1. tetragonal PtS, Y replacing Pt (Y(Pt)), 1 in every 16 substituted: r²SCAN substitution energy -2.7 eV
2. TaNb5C3 in R3, Ti replacing Ta (Ti(Ta)), 1 in every 4 substituted: r²SCAN substitution energy -0.1 eV
3. TaWMo2Se8 in Imm2, Ga replacing Mo (Ga(Mo)), 1 in every 4 substituted: rev-vdW-DF2 (remark: doubtful: it includes the strain energy of another functional's geometry) substitution energy 3.5 eV
4. Ni6SbTe2 in I4mm, Se substituting for Te (8-fold site), 1 in 8: PET-MAD-S 1.6 (machine-learned potential) substitution energy 0.0 eV